Simulation summary

Compound, Functional, Remark, Dissociation energy at 0 K [eV]
gas-phase dissociation IrCp(CO)(NMe3)⁺ → IrCp(NMe3)⁺ (rearranged) + CO, ωB97M-V//ωB97X-D3(BJ), not checked against measurements, 2.12